Simulation summary

* reaction Ni(iPr-amd)* → Ni* + iPr-amd* on Ni-terminated δ-Ni2Si(100) (axes b < a < c), iPr-amd: N,N'-diisopropylacetamidinate: harmonic transition-state theory on r2SCAN+rVV10//rev-vdW-DF2 (remark: the same calculation in rev-vdW-DF2 missed its lab check on barriers) log₁₀ of the forward rate constant kf (s⁻¹) at 200 °C 6.7, log₁₀ of the forward rate constant kf (s⁻¹) at 300 °C 7.8, log₁₀ of the forward rate constant kf (s⁻¹) at 400 °C 8.6, log10 of the reverse rate constant in s⁻¹ at 300 °C, per site at unit coverages 9.3
* loss of one H atom from adsorbed CH2CH to the surface, forming CH2C* and H*, on Si-terminated CoSi2(111): harmonic transition-state theory on r2SCAN+rVV10//rev-vdW-DF2 (remark: the same calculation in rev-vdW-DF2 missed its lab check on barriers) log₁₀ of the forward rate constant kf (s⁻¹) at 200 °C 1.4, log₁₀ of the forward rate constant kf (s⁻¹) at 300 °C 3.6, log₁₀ of the forward rate constant kf (s⁻¹) at 400 °C 5.2, log10 of the reverse rate constant in s⁻¹ at 300 °C, per site at unit coverages 8.5
* Ru (P63/mmc, hexagonal), Ir on Ru's site at the prismatic ⟨a⟩ edge dislocation, b = 1/3⟨11-20⟩, line direction [0001], slip plane (1-100), one defect per 8.5 Å of dislocation line: DFT-PBEsol (remark: the same calculation in r2SCAN missed its lab check in other metals) defect–dislocation binding energy, positive for attraction 0.05 eV
* gas-phase reaction CdH → Cd + H: a collision-limit estimate on ωB97M(2)//PBE0-D3(BJ) (remark: not checked against measurements) log10 of the upper limit to the high-pressure-limit rate constant (s⁻¹) at 200 °C 5.8, log10 of the upper limit to the high-pressure-limit rate constant (s⁻¹) at 300 °C 7.3, log10 of the upper limit to the high-pressure-limit rate constant (s⁻¹) at 400 °C 8.3
* AuAl2 (Fm-3m), F trapped at a vacancy of Al, F next to 1 Al: DFT-r2SCAN QTAIM atomic charge q(F) -0.87 e, volume of the F atom's Bader basin 13.2 Å3
* intermediate of the gas-phase ligand exchange HfCl4 + Al(N(CH3)2)3 → Hf(N(CH3)2)Cl3 + Al(N(CH3)2)2Cl, singlet state, after bond formation but before bond cleavage: ωB97X-D3(BJ) entropy relative to the separated reactants at 298 K and 1 bar -193.1 J/(mol K), d(Hf–N) of the additional bond between the reactants 2.36 Å, Mayer bond order of the extra hafnium–nitrogen bond connecting the two reactant fragments 0.49, Hirshfeld charge of the first reactant fragment -0.17 e
* initially clean NiSi(010) (Pnma setting, b the shortest axis) after adsorption of 10.6 Br/nm², reaction Br(g) → Br(surface), surface unit cell of 1.13 nm²: RPBE//r2SCAN+rVV10 (remark: not checked against measurements; a rebuilt layer, which a real surface needn't reach; the starting surface has a lower form) average reaction energy from zero to this coverage -2.19 eV
* cation-codoped polar orthorhombic HfO2 containing La (12.5% of cation sites) and W (6.25% of cation sites), σ = 0, Hf26La4W2O64 SQS (one configuration), monodomain, direction 1 = longest axis, direction 3 = +P defined from the fluorite structure: r2SCAN+rVV10 (remark: not checked against measurements) piezoelectric coefficient e33 -1.80 C/m², piezoelectric coefficient e31 -2.23 C/m², piezoelectric coefficient e32 -1.37 C/m², piezoelectric coefficient e15 -0.28 C/m², piezoelectric coefficient e24 0.52 C/m²